Calculated properties

At the RPBE level, B diffusion along the coincidence interface of W(001) with TiN(001) (matched at 8:9 surface cells, rotated by 45°, TiN strained by -0.2% and -0.2%) (remark: the same calculation in r2SCAN missed its lab check; an idealized interface) shows a boron interstitial migration energy in the [010] direction of 2.97 eV and a boron interstitial migration energy in the [1̄00] direction of 2.97 eV.